## fluorinated (-111) face of monoclinic-phase HfO2 carrying 18.3 fluorine atoms per square nanometer, surface O atom (bonded to 3 Hf, and to O of the adsorbate; 3.1 Å below the adsorbate-free surface's top heavy atom) beside adsorbed atomic O, 0.76 nm⁻² coverage
r2SCAN+rVV10 results
remark: the surface is metastable, as it has a lower form; a bond of the surface opens
d_min(O–Hf): 2.18 Å
longest O–Hf bond length: 2.31 Å
bond distance r(O–O) to the adsorbate: 1.49 Å